CsCuZnF6 (cesium copper zinc fluoride) (Cm, #8) by r2SCAN+U → density 4.62 g/cm3, energy above the lowest-energy combination of other phases 7 meV/atom
LuIrO4 (lutetium iridium oxide) (Pnma, #62) by DFT (r2SCAN) → density 9.33 g/cm3, energy above the lowest-energy combination of other phases 58 meV/atom, cohesion energy 5.85 eV per atom
NbWCo2 intermetallic (R3m, #160) by DFT (r2SCAN) → density 12.01 g/cm3, energy above the lowest-energy combination of other phases 63 meV/atom, cohesion energy 5.97 eV per atom, DOS at the Fermi level 0.83 per eV per atom
Ga2RuO5 (gallium ruthenium oxide) (C2/c, #15) by DFT (r2SCAN) → density 6.68 g/cm3, energy above the lowest-energy combination of other phases 36 meV/atom, cohesion energy 4.99 eV per atom, DOS at the Fermi level 0.16 per eV per atom
GeSeS (Cc, #9) by r2SCAN+rVV10 → density 3.73 g/cm3, energy above the lowest-energy combination of other phases 12 meV/atom, cohesion energy 3.62 eV per atom; vs experiment: GeSeS (β): density = 3.6 g/cm³ (after shock compression)
MnRh3Sb4 (P2/m) by r2SCAN+rVV10 → density 8.91 g/cm3, cohesion energy 4.46 eV per atom, DOS at the Fermi level 0.246 per eV per atom
Cu3Ti2TaO8 (copper titanium tantalum oxide) (P2/m, #10) by DFT (r2SCAN) → density 5.52 g/cm3, energy above the lowest-energy combination of other phases 93 meV/atom, cohesion energy 5.97 eV per atom
BaY2MnHPO2F2 (P63mc, #186) by DFT (r2SCAN) → density 4.84 g/cm3, cohesion energy 5.45 eV per atom
LaYNi2Te5 (lanthanum yttrium nickel telluride) (C2, #5) by r2SCAN+rVV10 → density 7.16 g/cm3, energy above the lowest-energy combination of other phases 78 meV/atom, cohesion energy 4.44 eV per atom, DOS at the Fermi level 0.30 per eV per atom
BiVO4 (bismuth vanadium oxide) (Cc, #9) by DFT (r2SCAN) → density 6.97 g/cm3, energy above the lowest-energy combination of other phases 78 meV/atom, cohesion energy 5.09 eV per atom; vs experiment: BiVO4 (pucherite, Pbcn): density = 6.63 g/cm³ (calculated from unit cell, X-ray)
CuAl2SiTe6 (I-4, #82) by r2SCAN+rVV10 → density 5.11 g/cm3, energy above the lowest-energy combination of other phases 47 meV/atom, cohesion energy 3.42 eV per atom
BaYScZrO6 (R3, #146) by DFT (r2SCAN) → density 5.48 g/cm3, energy above the lowest-energy combination of other phases 75 meV/atom, cohesion energy 6.95 eV per atom
MgCN2 (P63/mmc, #194) by r2SCAN+rVV10 → density 2.48 g/cm3, energy above the lowest-energy combination of other phases -323 meV/atom, cohesion energy 5.57 eV per atom
TaNi9Ga2 (P4/mmm) by DFT (r2SCAN) → density 10.34 g/cm3, energy above the lowest-energy combination of other phases -2 meV/atom, cohesion energy 4.95 eV per atom, DOS at the Fermi level 0.48 per eV per atom
Lu3InO (Pm-3m) by DFT (r2SCAN) → density 10.92 g/cm3, energy above the lowest-energy combination of other phases 92 meV/atom, cohesion energy 5.09 eV per atom, DOS at the Fermi level 0.64 per eV per atom
Al(PF6)3 (R32, #155) by r2SCAN+rVV10 → density 2.97 g/cm3, energy above the lowest-energy combination of other phases 78 meV/atom, cohesion energy 4.32 eV per atom
LaSnTaO6 (lanthanum tin tantalum oxide) (P21/c, #14) by r2SCAN+rVV10 → density 7.47 g/cm3, energy above the lowest-energy combination of other phases 51 meV/atom, cohesion energy 6.66 eV per atom
MgNpRuO6 (magnesium neptunium ruthenium oxide) (Pmmn, #59) by DFT (r2SCAN) → density 7.23 g/cm3, energy above the lowest-energy combination of other phases 12 meV/atom, cohesion energy 5.68 eV per atom, DOS at the Fermi level 0.11 per eV per atom
Ca3Fe2Cu2As4 (calcium iron copper arsenide) (Pm, #6) by DFT (r2SCAN) → density 5.06 g/cm3, energy above the lowest-energy combination of other phases 107 meV/atom, cohesion energy 3.85 eV per atom, DOS at the Fermi level 0.19 per eV per atom
NbCo intermetallic (Pm-3m, #221) by DFT (r2SCAN) → density 8.62 g/cm3, cohesion energy 5.71 eV per atom, DOS at the Fermi level 0.368 per eV per atom
Ni2Al2O5 (nickel aluminum oxide) (Pmma, #51) by r2SCAN+U → density 5.00 g/cm3, energy above the lowest-energy combination of other phases 36 meV/atom
AgBi2Te4 (silver bismuth telluride) (R-3m, #166) by r2SCAN+rVV10 → density 7.19 g/cm3, energy above the lowest-energy combination of other phases 37 meV/atom, cohesion energy 2.78 eV per atom, DOS at the Fermi level 0.17 per eV per atom
Y2TaPdS6 (P21/c) by r2SCAN+rVV10 → density 5.57 g/cm3, energy above the lowest-energy combination of other phases 101 meV/atom, cohesion energy 5.57 eV per atom, DOS at the Fermi level 0.38 per eV per atom
GaC3N5 (P21/c, #14) by r2SCAN+rVV10 → density 3.33 g/cm3, energy above the lowest-energy combination of other phases 100 meV/atom, cohesion energy 5.65 eV per atom
CrVF7 (chromium vanadium fluoride) (P21/c, #14) by r2SCAN+U+rVV10 → density 3.73 g/cm3, energy above the lowest-energy combination of other phases 8 meV/atom
Bi2SnS5 (bismuth tin sulfide) (R-3m, #166) by r2SCAN+rVV10 → density 5.82 g/cm3, energy above the lowest-energy combination of other phases 124 meV/atom, cohesion energy 3.35 eV per atom
Cr3TeSe2 (Cmcm) by r2SCAN+rVV10 → density 5.98 g/cm3, cohesion energy 3.75 eV per atom, DOS at the Fermi level 0.344 per eV per atom
orthorhombic SiP by r2SCAN+rVV10 → density 2.36 g/cm3, energy above the lowest-energy combination of other phases -43 meV/atom, cohesion energy 4.35 eV per atom; vs experiment: density = 2.4 g/cm³ (powder)
Mn3RhH (manganese rhodium hydride) (P63/mmc, #194) by DFT (r2SCAN) → density 7.68 g/cm3, energy above the lowest-energy combination of other phases 23 meV/atom, cohesion energy 3.73 eV per atom, DOS at the Fermi level 0.51 per eV per atom
Y2BiO5 (P-1) by r2SCAN+rVV10 → density 6.75 g/cm3, energy above the lowest-energy combination of other phases 25 meV/atom
Nb2PdSn2 intermetallic (Pbcm, #57) by DFT (r2SCAN) → density 8.99 g/cm3, energy above the lowest-energy combination of other phases 46 meV/atom, cohesion energy 4.98 eV per atom, DOS at the Fermi level 0.50 per eV per atom
LaPdCu2 (Pmma) by r2SCAN+rVV10 → density 8.68 g/cm3, energy above the lowest-energy combination of other phases 32 meV/atom, cohesion energy 4.64 eV per atom, DOS at the Fermi level 0.53 per eV per atom